Computed values

At the r2SCAN ΔSCF on r2SCAN+rVV10 geometries level, a Xe atom (bonded to Hf of the surface) of reacted XeF2 (split into Xe (on Hf) and 2 × F (on Hf)) on bare m-HfO<sub>2</sub>(001) surface (adsorbate coverage of 0.95 per nm²) (remark: its lab check passed, but had no case like this; the surface is metastable, as it has a lower form; other products may be lower) shows an E<sub>B</sub>(Xe 3d5/2) (adsorbate-free surface E<sub>vac</sub> = 0, calibrated to one experimental line) of 675.68 eV.